Computed values

Crystal & Symmetry & System & Theory & Remark & Result \\
\hline
a-InZnO (In:Zn = 1:5) & - & Zn atom (bonded to 4 O; 2.91 Å from the defect) at interstitial H (charge +1; as a hydroxyl; nearest metals Zn at 2.2 Å, Zn at 2.4 Å, Zn at 2.4 Å, Zn at 2.7 Å and In at 2.7 Å) & HSE06 on r²SCAN geometries & such values missed their lab check; a learned potential made the glass; includes a lasting rearrangement of the glass & QCC C_Q for Zn-67 18.5 MHz \\
polar orthorhombic (Pca21) HfO$_{2}$ with Sn on 6.25% of the cation sites & - & (001)-oriented film at 0% epitaxial strain, biaxial, one Hf$_{30}$Sn$_{2}$O$_{64}$ special quasirandom structure, uniform switching in which polar layers become spacers and vice versa & DFT-LDA & not checked against measurements & polarization switching barrier 77.0 meV per formula unit; energy difference between the reversed and initial states at fixed dopant positions 0.0 meV per formula unit; half the switched polarization along c 55.5 μC cm⁻² \\
(111) facet of Y$_{2}$O$_{3}$ in the bixbyite structure, hydroxylated to 3.1 bridging OH per nm² & - & Si atom (in C3H9Si; bonded to 3 C, and to O of the surface) of reacted SiMe3Cl (split into C3H9Si (on O) and Cl (on Y)), θ = 0.52 nm⁻² & r²SCAN ΔSCF on r²SCAN+rVV10 geometries & its lab check passed, but had no case like this; other products may be lower & Si 2p3/2 BE (vs. E$_{vac}$ of the adsorbate-free surface, one-point calibration to experiment) 104.64 eV \\
gaseous SbEt3 & - & name: triethylantimony & binary-encounter-Bethe (BEB) theory on Hartree-Fock orbitals with an ωB97M-V threshold & this method missed its lab check & peak value of the total electron ionisation cross-section Q$_{ion}$ 21.5 Å² \\
Si$_{0.5}$Ge$_{0.5}$(100)-(2×1) with one H per dimer atom and 4.9 F per nm² substituted for H & - & recoil ejection of Ge from the surface, kick along the outward normal to the Ge atom, which has 2 Ge-Si and 1 Ge-Ge bonds to the surface and lies 2.62 Å below the highest atom, 1.22 nm² cell at 0 K & r²SCAN molecular dynamics & not checked against measurements & est. post-escape outward K.E. of Ge (recoil energy 7.486 eV) 0.30 eV; est. post-escape outward K.E. of Ge (recoil energy 7.741 eV) 0.75 eV; est. post-escape outward K.E. of Ge (recoil energy 8.276 eV) 1.54 eV \\
bare wurtzite ZnO(10-10) & - & ordered monolayer of the phosphonic acid C6H6F9O3P (R-PO(OH)2 → RPO3H* + H*, R = 1H,1H,2H,2H-perfluorohexyl, H* on a surface anion), 2.39 molecules per nm², 2 per cell & rev-vdW-DF2 & - & number of gauche torsions along the tails, N$_{g}$ 0 per cell; number of adsorbate–surface bonds averaged over the molecules 2 per molecule; average adsorbate–substrate bond length d(O–Zn) 1.96 angstrom \\
SiH$_{2}$Cl$_{2}$ + GeH$_{2}$ → GeH$_{3}$SiHCl$_{2}$ (insertion, gas phase) & - & - & ωB97M-V//ωB97X-D3(BJ) & - & enthalpy of reaction at 298 K -165.4 kJ mol⁻¹; Gibbs free energy of reaction at 100 °C and 1 bar -111.3 kJ mol⁻¹; Gibbs free energy of reaction at 200 °C and 1 bar -96.5 kJ mol⁻¹; Gibbs free energy of reaction at 300 °C and 1 bar -81.8 kJ mol⁻¹; Gibbs free energy of reaction at 400 °C and 1 bar -67.2 kJ mol⁻¹ \\
reaction MoH* → Mo* + H* on Mo/Si-terminated tetragonal MoSi2(110) & - & - & r²SCAN+rVV10//rev-vdW-DF2 & the same calculation in rev-vdW-DF2 missed its lab check; the top lies below the separated reactants or products & reaction barrier measured from the adsorbed reactant 0.34 eV \\
reaction Ni(iPr-amd)2(g) + 2 Al(CH3)2Cl(g) + 1/2 H2(g) → NiAl(s) + Al(CH3)Cl2(g) + 2 CH3CH(CH3)NC(CH3)NC(CH3)CH3(g) + 3 CH4(g) & - & iPr-amd: N,N'-diisopropylacetamidinate & ωB97M(2) with measured sublimation enthalpies and rev-vdW-DF2's formation energy of the solid & the same calculation in ωB97M-V missed its lab check & enthalpy change of the reaction at 298 K -1.96 eV \\
bimolecular gas-phase exchange GeCl(CH$_{3}$)$_{3}$ + Al(CH$_{3}$)$_{3}$ → Ge(CH$_{3}$)$_{4}$ + Al(CH$_{3}$)$_{2}$Cl & - & - & r²SCAN-D4//ωB97X-D3(BJ) & not checked against measurements & singlet TS enthalpy relative to isolated reactants (T = 298 K) 55.4 kJ mol⁻¹ \\
ZrSiO4 & I41/amd & La on Zr's site next to La on Zr's site, charge -1, spin 1/2, about Cs symmetry, nucleus: La with 8 O at 2.29 to 2.53 Å, part of the defect, 2.41 Å from the atom with the most spin & r²SCAN on HSE06 geometries & the isotropic part lacks core polarization & isotropic HFCC for lanthanum-139 -1.38 MHz; anisotropic ¹³⁹La hyperfine coupling constant b (A∥ = a + 2b) 47.2 MHz \\
amorphous mixed oxide of indium, gallium and zinc in the atomic proportions 1:1:2 & - & O atom (bonded to 2 In and 1 Zn at 1.87 to 2.15 Å), quenched, defect-free, sample ID 7 & DFT (r2SCAN) & such values missed their lab check; a learned potential made the glass & ¹⁷O quadrupolar coupling constant C_Q 3.99 MHz; electric-field-gradient (EFG) asymmetry η 0.50 \\
amorphous mixed oxide of indium, gallium and zinc in the atomic proportions 1:2:1 & - & In atom (bonded to 5 O; 2.81 Å from the defect) at interstitial H (charge +1; as a hydroxyl; nearest metals Ga at 2.4 Å, Ga at 2.4 Å, Zn at 2.6 Å, Zn at 2.7 Å and In at 2.8 Å) & HSE06 on r²SCAN geometries & such values missed their lab check, which had only other elements; a learned potential made the glass & ¹¹⁵In quadrupolar coupling constant C_Q -129 MHz \\
a-GaZnO (Ga:Zn = 1:1) & - & O atom (of a hydroxyl; neighbours Ga at 1.85 Å (which has 4 O), Zn at 1.97 Å (4 O); H at 0.984 Å; 0.98 Å from the defect) at interstitial H (charge +1; as a hydroxyl; nearest metals Ga at 2.4 Å, Zn at 2.5 Å, Ga at 2.6 Å, Zn at 3.1 Å and Zn at 3.1 Å), 1 eV broadening applied, energy calibrant: measured ZnO peak & r²SCAN with half a core hole & such values missed their lab check; a learned potential made the glass; includes a lasting rearrangement of the glass & O K-edge absorption threshold (taken at a cross-section of 0.25 Mb) 533.90 eV; O K-edge XAS intensity-weighted average energy (IWAE, 528–548 eV) 540.53 eV; O K-edge XAS peak position (only peak) 539.5 eV \\
an adlayer of Cp on Al/Cu-terminated θ-CuAl2(101) & - & 1.41 nm² cell & rev-vdW-DF2 & the surface itself rearranges & Φ(θ = 5.0 nm⁻²) 4.28 eV; average net Bader charge on each adsorbate at 5.0 nm^-2 -0.63 e \\
ordered Hf$_{0.5}$Zr$_{0.5}$O$_{2}$ & Pc & yttrium–hydrogen defect pair ($\mathrm{Y_{Zr}}$–$\mathrm{H_{i}}$), total magnetic moment 1 μB for q = -1 and 0 μB for q = -2, metastable configuration at q = -1 & HSE06 + one-dimensional multiphonon theory & one charge is never the lowest (negative U); from an extrapolated curve; such values missed their lab check badly, and real capture can be far faster & direct multiphonon electron capture cross-section at 300 K, charge state -1 3e-18 cm²; direct multiphonon electron capture cross-section at 150 K, charge state -1 5.1e-19 cm²; direct multiphonon electron capture cross-section at 450 K, charge state -1 6.6e-18 cm²; nonradiative electron capture coefficient at 300 K, direct multiphonon emission, for a center initially in charge state -1 2.6e-11 cm³/s; thermal activation energy of σ$_{n}$ near 300 K, electron capture at q = -1 0.06 eV \\
N on O's site in amorphous In-Ga oxide (In:Ga = 1:5) & - & at an O site originally bonded to Ga at 1.84 Å, Ga at 1.85 Å, Ga at 2.14 Å & DD-PBE0 & a learned potential made the glass; not checked against measurements, and a related check on crystals missed; a single hole may be bound too weakly; one site in one model & transition level ε(+1/0) measured down from the CBM 1.59 eV; transition level ε(0/−1) measured down from the CBM 1.13 eV; transition level ε(+1/0) measured from the VBM 2.81 eV; transition level ε(0/−1) measured from the VBM 3.27 eV \\
(2×1)-reconstructed Ge(100) surface with each dimer capped by one OH and one H and all OH on the same side of the row & - & band of the Ge-O stretch of OH bonded to Ge (3 modes per cell) at the reacting site before the step O-H* + MoO2Cl2 → O-MoO2Cl* + HCl, cell area 1.3 nm² & rev-vdW-DF2 & - & intensity-weighted harmonic frequency ΣI_iω_i/ΣI_i 615 cm^-1 \\
S at the coincidence interface of Ru(0001) with bcc Ta(110) & - & one solute atom per 0.76 nm², matched at 6:5 surface cells, rotated by 19.5°, Ta strained by 0.2% and -1.8% & DFT (r2SCAN) & this method missed its lab check; an idealized interface, with no sites tried inside the Ta; the conductor would break within itself first & Δ(2γ_int) per solute atom in the Rice-Wang model, solute on the Ta fracture surface (negative = embrittling) -3.99 eV; solute-induced change in work of separation, with the solute on the Ta side after fracture -0.84 J/m² \\
bare GeO$_{2}$ rutile (110) & - & etch step *OH + *OH → *O + H2O(g) (H2O forming from OH and a neighbouring OH; once the site has reacted with 2 HF), 1.07 nm² surface cell & RPBE//r²SCAN+rVV10 & not checked against measurements; other bonds change too; sensitive to the slab's thickness; the initial surface may have a lower form & reaction energy (to the separated products, at the best site found) 1.06 eV \\
low-cristobalite SiO$_{2}$(101) (single-silanol coverage: 4.9 nm⁻²) & - & band of the bend of OH bonded to Si (mixed with the Si-O stretch of OH bonded to Si; the higher in wavenumber of 2 such; one mode per cell) at the reacting site after the step O-SiMe3* + ZrCl4 → O-ZrCl3* + SiMe3Cl (earlier: SiMe3(NMe2) binds at O-H and loses NMe2 as HNMe2), cell area 1.6 nm² & DFT (PBEsol) & not checked against measurements; the product may have lower forms & infrared band strength per cell for out-of-plane polarisation 8.1 km/mol \\
alpha-Al$_{2}$O$_{3}$ & - & silicon dopant on an aluminum site, total spin moment of 0 μB in the -1 charge state and 1 μB in the -2 charge state & HISS & it has rearranged away from the named sites; such values missed their lab check & structural relaxation energy of the q = -1 state from the atomic positions of the q = -2 state 2.52 eV; Huang–Rhys factor S for relaxation in charge state -1 from the geometry of charge state -2 54; effective vibrational energy ħΩ of the charge -1 state along the -1/-2 configuration coordinate 43 meV; effective vibrational energy ħΩ of the charge -2 state along the -1/-2 configuration coordinate 40 meV; emission FWHM at 0 K for hole capture in charge state -2 0.69 eV \\
cubic diamond (C) & - & aluminum–nitrogen defect pair ($\mathrm{Al_{C}}$–$\mathrm{N_{C}}$), charge -2, atom: Al with 1 N at 1.68 Å and 3 C at 1.78 to 1.87 Å, part of the defect & r²SCAN ΔSCF & such values missed their lab check, which had only other elements; one k-point can split like atoms by about 0.3 eV & Al 2p core-level binding energy shift relative to substitutional Al on the C site in charge state -1 -0.43 eV; initial-state Al 2p binding-energy shift with respect to the Al_C defect with charge -1 -0.45 eV; final-state relaxation contribution to the Al 2p BE shift (reference: Al on the C sublattice at charge -1) 0.02 eV \\
gas-phase protolysis Nb((CH3)3CN)(N(CH3)2)3 + (CH3)2NNH2 → Nb(CH3N(CH3)NH)((CH3)3CN)(N(CH3)2)2 + HN(CH3)2 & - & - & ωB97X-D3(BJ) & - & first reactant's reacting Nb–N bond length 2.00 angstrom; Mayer's bond order for the reacting niobium-nitrogen bond in the first-listed reactant 0.85; Hirshfeld charge q_Nb in reactant 1 0.78 e; length of the hydrogen–nitrogen bond that reacts in the second reactant 1.01 angstrom; second-reactant Mayer bond order for the H–N bond that undergoes reaction 0.99 \\
shorted capacitor of polar (Pca21) Hf0.5Zr0.5O2 (001) on Ti-ended TiN(111) and under Pd(111) & - & 8 cation planes thick, ordered alloy, rock-salt TiN and fcc Pd strained to fit the film, abrupt single-domain model, polarization counted from cubic fluorite, polarized toward the top interface, planes counted from the interface that the polarization points away from & r²SCAN+rVV10 & not checked against measurements; the top electrode is strained by up to 5.4% & local density of states at the Fermi energy in cation plane 7 0.0097 per eV per cation; local density of states at the Fermi energy in cation plane 8 0.042 per eV per cation \\
cubic ordered In$_{0.25}$Al$_{0.75}$P & P$\bar{4}$3m & molybdenum dopant on an indium site, chemically ordered alloy & DFT (r2SCAN) & this charge state isn't settled & Bader charge of the Mo atom in charge state 0 1.01 e \\
hydroxylated monoclinic HfO$_{2}$($\bar{1}$11), with 2.3 terminal OH and 2.3 bridging OH per nm² & - & reaction O-SiH3* + H2O → O-SiH2(OH)* + H2 (co-reactant's ligand exchange; following O-H* + SiH3(NiPr2) → O-SiH3* + HNiPr2; the grafted Si is bonded to two O of the surface), 1.31 nm² supercell & r²SCAN+rVV10 & this method missed its lab check on barriers; a higher saddle may lie on the way; the barrier may be largely the molecule's release from another site & E$_{act}$ (adsorbed reactants → TS) 1.12 eV; ΔE‡ relative to separated reactants -0.31 eV \\
the aqueous cleavage of the Ge-O bond of Ge(GeH3)(OH)2-OGeH3 (a cluster model of germanium's native oxide) by OH⁻ & - & 3 further explicit waters, etchant at 1 mol/L, associative path & r²SCAN-D4/SMD//B3LYP-D4 & this method missed its lab check & free energy of the pre-reaction complex with respect to the isolated reactants at 25 °C 2.1 kJ mol⁻¹; activation free energy from the separated reactants to the first transition state (Ge–O bond formation) at 25 °C 27.2 kJ mol⁻¹; ΔG(INT) vs. separated reactants (adduct, 25 °C) 9.3 kJ mol⁻¹; relative free energy of TS2 at 25 °C (Ge-O cleavage, separated reactants taken as zero) 24.0 kJ mol⁻¹; relative free energy of the product complex (PC) at 25 °C, with the sum of the isolated reactants set to zero 0.1 kJ mol⁻¹ \\
monoclinic ZrO$_{2}$ & - & fluorine–yttrium defect pair ($\mathrm{F_{O}}$–$\mathrm{Y_{Zr}}$), charge -1, spin 1/2, on the O site with 3 Zr at a mean 2.09 Å, about C1 symmetry, nucleus: Zr with 7 O at 2.05 to 2.29 Å, 5.71 Å from the atom with the most spin & PBEsol on HSE06 geometries & not checked against measurements & quadrupolar coupling constant of ⁹¹Zr -24.2 MHz \\
yttrium aluminum garnet (Al$_{5}$Y$_{3}$O$_{12}$) & - & vanadium dopant on an yttrium site & r²SCAN with HSE06 band edges & such peaks were too low in GaN; this method missed its lab check on levels & emission maximum assuming radiative electron capture by a center of charge +1 3.09 eV \\
ZnInGaO4 & R3m & Gd on Ga's site, ordered model, neutral, averaged over directions & PBEsol (partly with r²SCAN force constants) + T-matrix and Boltzmann transport & the same calculation in r2SCAN missed its lab check; the real, disordered material conducts heat much less well & phonon thermal conductivity at 300 K and a defect density of 1 × 10¹⁷ cm⁻³ 22.7 W m⁻¹ K⁻¹; κ$_{lat}$(300 K) at a defect concentration of 1×10¹⁸ cm⁻³ 22.7 W m⁻¹ K⁻¹; κ$_{ph}$ (T = 300 K, n$_{def}$ = 1 × 10¹⁹ cm⁻³) 21.9 W m⁻¹ K⁻¹; k$_{ph}$ (300 K, defect conc. 1e20 cm⁻³) 18.3 W m⁻¹ K⁻¹; κ$_{L}$ at 300 K with 1 × 10²¹ defects/cm³ 11.2 W m⁻¹ K⁻¹ \\
orthorhombic ordered Mg$_{0.5}$Zn$_{0.5}$O & Pmc2$_{1}$ & phosphorus dopant on a zinc site, chemically ordered alloy & DFT (r2SCAN) & - & Bader charge of the P atom in charge state +3 3.88 e; Bader charge of the P atom in charge state +1 2.31 e \\